formula  space group  case  theory  remark  result
K2HgSeTe  P21/m  Sb replacing Se (SbSe), 1 in 6  AM05  -  net spin moment of the cell 1 μB; largest spin moment on one atom 0.293 μB
CsGaSe2  C2  neutral Ga vacancy (VGa) (site 2 of 2), 32-atom cell  r2SCAN+rVV10  -  calculated widest gap near the Fermi level 1.556 eV; calculated gap between filled and empty levels 0.000 eV
Hf2ZrS3Se3  R3  vanadium replacing Zr, 1 in 4  r2SCAN+rVV10  -  net spin moment of the cell 1 μB; largest spin moment on one atom 1.161 μB
CrPd4  I4/m  (110) surface, 4.3 Å film  HSE06  not the ground state  work function 4.60 eV
MgCuAs  P63mc  (10-10) slab, 7.1 Å film  r2SCAN+rVV10  -  surface energy 1.29 J/m²
Y2Pd4GaSn3  C222  Cu replacing Pd (CuPd) (site 2 of 3), 1 in 12  PBEsol  -  substitution energy 0.82 eV
Ti6PdSb  Pm-3  Co replacing Pd (CoPd), 1 in 4  MS0  doubtful: the average over energy may be far from the value at the Fermi level itself, and can even change the other way  density of states within about 0.4 eV of the Fermi level 1.083 states/eV per atom
GeSiC  Cm  -  HSE06  doubtful: it includes the strain energy of another functional's geometry  formation energy 0.40 eV per atom
CaMgLa2  P4mm  (110) slab, 13.0 Å film  LDA  -  density of states within about 0.2 eV of the Fermi level 1.243 states/eV per atom
calcium monoaluminate  P21/m  Ti replacing Al (TiAl) (site 2 of 2), 1 in 16  PBEsol  -  net spin moment of the cell 1 μB; largest spin moment on one atom 0.623 μB
tetragonal strontium titanium trioxide  -  Nb replacing Ti (NbTi), 1 in 8  PBEsol  -  substitution energy 1.09 eV
FeGeOSe  Pca21  2D sheet, 1 layer  HSE06  not the ground state  electron affinity 3.42 eV
HgZn2Te3  Cc  (010) surface, 19.8 Å film  HSE06  -  surface energy 0.20 J/m²
CdMo23Ir8  I-4m2  -  HSE06  -  density of states within about 0.4 eV of the Fermi level 0.740 states/eV per atom
WCrCo2  P4/mmm  Hf replacing W (HfW), 1 in 8  rev-vdW-DF2  -  density of states within about 0.4 eV of the Fermi level 0.976 states/eV per atom
LiNbOsSn  F-43m  -  r2SCAN  -  lattice constant a 6.330 Å
CaZn3F8  Cm  neutral F vacancy (site 5 of 8), 36-atom cell, from the pure elements  PBEsol  -  formation energy 5.23 eV
Cr2MoVN4  P-6m2  (11-20) slab, 4.1 Å film  r2SCAN  doubtful: the run may have ended in a false, metastable or unconverged electronic or spin state  surface energy 2.63 J/m²
NbCoAs  Pnma  (010) slab, 3.7 Å film  vdW-DF2  -  density of states within about 0.2 eV of the Fermi level 0.652 states/eV per atom
Mg4NiCu2  R-3m  Fe replacing Ni (FeNi), 1 in 4  r2SCAN  -  lattice constant a 4.383 Å; lattice constant c 21.13 Å; mean distance from the doped site to its 14 nearest neighbours 2.848 Å; change in volume per atom 1.026 %
MoPt4  I4/m  (100) slab, 12.4 Å film  r2SCAN  -  work function 5.27 eV
Hf3Pt2PdZnIn2  Amm2  (010) slab, 19.3 Å film  r2SCAN+SOC  doubtful: it includes the strain energy of another functional's geometry  surface energy 1.80 J/m²
Mn2Ir2Co2GaSi  P-4m2  Al replacing Ga (AlGa), 1 in 4  PBEsol+DMFT  -  largest lasting moment of a d shell in the paramagnet 3.602 μB; largest instantaneous moment of a d shell 3.754 μB
In4Al3P5Sb2  Cm  -  PBEsol  -  formation energy -0.24 eV per atom
ZrPdGe  Pnma  -  r2SCAN+D3(BJ)+SOC  -  formation energy -0.98 eV per atom
CrWN2  Cm  Ti replacing W (TiW), 1 in 8  PBEsol  -  substitution energy -3.47 eV
CuClI  P-1  (100) slab, 12.1 Å film  LDA  -  density of states within about 0.2 eV of the Fermi level 1.018 states/eV per atom
MgLaCuGa2  I-4m2  Cd substituting for Mg, 1 in 5  HSE06  -  substitution energy -0.07 eV
BaPd2P4  I4/mmm  (100) slab, 13.6 Å film  r2SCAN  -  density of states within about 0.2 eV of the Fermi level 0.180 states/eV per atom
wurtzite cadmium monosulfide  P63mc  Cu replacing Cd (CuCd), 1 in 18  r2SCAN  -  net spin moment of the cell 1 μB; largest spin moment on one atom 0.371 μB
Mg4Zn3CdTe8  C2  -  SCAN+rVV10  doubtful: it includes the strain energy of another functional's geometry  formation energy -0.69 eV per atom
Sn5Ge3Si4  P3m1  neutral Sn vacancy (VSn) (site 5 of 5), 36-atom cell, from the pure elements  PET-MAD-S 1.6 (machine-learned potential)  doubtful: a label or description may not fit the structure that was computed  formation energy 0.18 eV